Simulation summary

crystal & space group & system & functional & remark & m_e* [m_0] \\
\hline
MgCdZn2S4 & P3m1 & 2 + 2 superlattice & GGA-PBE & - & 0.19 \\
tetragonal Cd2SeTe & #115 & - & PBE+D3(BJ) & - & 0.05 \\
WS2 & P63/mmc & - & revPBE & - & 0.51 \\
rhombohedral Li2NbBiO6 & #148 & m/n superlattice, m = 1, n = 1 & GGA-PBEsol & - & 0.74 \\
tetragonal SrS2 & #139 & - & optB88-vdW & - & 1.14 \\
Cd4S2TeSe & I-42m & - & GGA-PBEsol & - & 0.07 \\
HfZrPd2Sn2 & P-4m2 & 2 + 2 superlattice & GGA-PBEsol & doubtful & 0.50 \\
tetragonal Al2SbAs & #115 & m/n superlattice, m = 1, n = 1 & PBE+D3(BJ) & - & 0.14 \\
triclinic Ba2AsPBr2 & #1 & m/n superlattice, m = 1, n = 1 & r²SCAN & doubtful: the gap is so narrow that the bands may be inverted & 0.21 \\
chalcopyrite AgInSe2 & I-42d & - & r²SCAN & - & 0.06 \\
monoclinic Sn2Ge2SSeTe2 & #6 & m/n superlattice, m = 4, n = 4 & rev-vdW-DF2 & doubtful: the gap is so narrow that the bands may be inverted & 0.21 \\
cubic TiPtSi & #216 & - & mBJ & - & 0.57 \\